Sn₃Bi₂ in Pn3̄m, No. 224, pressurized to 1 GPa | DFT-LDA (remark: doubtful: the k-mesh, or the interpolation on it, may be too coarse) | density of electronic states g(E) within roughly 0.2 eV on either side of the Fermi level 0.311 states/eV per atom
PbSnO₂Se in I4mm, No. 107 | r2SCAN meta-GGA | density of electronic states g(E) within roughly 0.2 eV on either side of the Fermi level 0.372 states/eV per atom
TaMoS₄ in P6̄m2, No. 187 | DFT (PBE) | density of electronic states g(E) within roughly 0.2 eV on either side of the Fermi level 0.387 states/eV per atom
FeCoB₂ in P2₁/m, No. 11 | vdW-DF-C09 (remark: doubtful: the average over energy may be far from the value at the Fermi level itself, and can even change the other way) | density of electronic states g(E) within roughly 0.2 eV on either side of the Fermi level 0.489 states/eV per atom
TaNbAl₆ in P4/mmm, No. 123, -1% isotropic strain within the (001) plane | TPSS | density of electronic states g(E) within roughly 0.2 eV on either side of the Fermi level 0.127 states/eV per atom
Mn2S2Se, sheet, on the lattice of Ti2S2Se | DFT (PBE) | density of electronic states g(E) within roughly 0.2 eV on either side of the Fermi level 0.474 states/eV per atom | largest on-site spin moment 3.753 μ_B
TaVS₅ in Pm, No. 6, pressurized to 5 GPa | DFT-LDA | density of electronic states g(E) within roughly 0.2 eV on either side of the Fermi level 0.405 states/eV per atom
Bi₂TiAlO₆ in I4/m, No. 87, pressurized to 12 GPa | rSCAN | density of electronic states g(E) within roughly 0.2 eV on either side of the Fermi level 0.325 states/eV per atom
C15 HfW₂ | r2SCAN meta-GGA | density of electronic states g(E) within roughly 0.2 eV on either side of the Fermi level 0.392 states/eV per atom
fluorite-type nickel disilicide, -2.4% isotropic strain within the (110) plane | DFT (PBE) | density of electronic states g(E) within roughly 0.2 eV on either side of the Fermi level 0.301 states/eV per atom | average band velocity magnitude at EF 6.532 10⁵ m/s | elastic strain energy 11.11 meV/atom | direction-averaged in-plane stress σip (positive for tension) -5.683 GPa
ZrNbNi2 in Pm, -3.6% uniaxial strain along [010], other dimensions held | DFT (PBEsol) | density of electronic states g(E) within roughly 0.2 eV on either side of the Fermi level 1.106 states/eV per atom | average band velocity magnitude at EF 2.013 10⁵ m/s | elastic strain energy 17.21 meV/atom | uniaxial normal stress (compression negative) -9.904 GPa
Ta6PtAl in Pm-3, on the lattice of Mo6PtAl | DFT (PBE) | density of electronic states g(E) within roughly 0.2 eV on either side of the Fermi level 1.131 states/eV per atom
PtAgCu₄ in Pm, No. 6, +1% isotropic strain within the (001) plane | DFT (PBE) | density of electronic states g(E) within roughly 0.2 eV on either side of the Fermi level 0.290 states/eV per atom
PtNi3GeSi3 in Pm, +3% uniaxial strain along [100], other dimensions held | DFT (PBEsol) | density of electronic states g(E) within roughly 0.2 eV on either side of the Fermi level 0.314 states/eV per atom | elastic strain energy 8.994 meV/atom | uniaxial normal stress (compression negative) 7.093 GPa
cubic perovskite cadmium hafnate | DFT (PBE) (remark: doubtful) | density of electronic states g(E) within roughly 0.2 eV on either side of the Fermi level 0.059 states/eV per atom
Ni₄BC in I422, No. 97 | DFT (PBEsol) | density of electronic states g(E) within roughly 0.2 eV on either side of the Fermi level 0.541 states/eV per atom
PtPdGeSi in Pmc2₁, No. 26 | r2SCAN meta-GGA | density of electronic states g(E) within roughly 0.2 eV on either side of the Fermi level 0.235 states/eV per atom
La₂WMoN₆ in Pmm2, No. 25, uniaxial [010] strain of +2.4% | r²SCAN+rVV10 | density of electronic states g(E) within roughly 0.2 eV on either side of the Fermi level 0.086 states/eV per atom | elastic strain energy 4.968 meV/atom | uniaxial normal stress (compression negative) 5.329 GPa
WTaIrPt in Pmm2 | DFT (PBEsol) | density of electronic states g(E) within roughly 0.2 eV on either side of the Fermi level 0.655 states/eV per atom | average band velocity magnitude at EF 4.279 10⁵ m/s
MgAg in R3̄m, No. 166 | r²SCAN+D4 | density of electronic states g(E) within roughly 0.2 eV on either side of the Fermi level 0.302 states/eV per atom
diamond-cubic Ge in Fd-3m | DFT (PBEsol) | density of electronic states g(E) within roughly 0.2 eV on either side of the Fermi level 0.018 states/eV per atom | Hill shear modulus 47.49 GPa | VRH-averaged elastic modulus E 115.7 GPa | elastic modulus C11 115.3 GPa | elastic modulus C12 45.13 GPa | elastic modulus C44 58.19 GPa; vs lab value: shear modulus 52 GPa (300 K), Young's modulus 132 GPa, C11 126 GPa (cubic, single crystal), C12 48.3 GPa (single crystal, 298 K), C44 67 GPa (diamond, single crystal)
AlSn in P6̄m2, No. 187 | DFT (PBE) | density of electronic states g(E) within roughly 0.2 eV on either side of the Fermi level 0.407 states/eV per atom | Hill shear modulus 17.35 GPa | VRH-averaged elastic modulus E 46.42 GPa | Poisson's ratio (Hill) 0.338 | speed of sound (longitudinal, polycrystalline) 3.860 km s⁻¹ | polycrystalline transverse sound velocity 1.908 km s⁻¹
HfZr₃Si₄ in Pm, No. 6, under +2.4% shear between [100] and [010] | DFT (PBEsol) | density of electronic states g(E) within roughly 0.2 eV on either side of the Fermi level 0.258 states/eV per atom | elastic strain energy 2.657 meV/atom | σ_shear 2.057 GPa
AgCu₂Sn in Pm, No. 6 | DFT (PBE) | density of electronic states g(E) within roughly 0.2 eV on either side of the Fermi level 0.261 states/eV per atom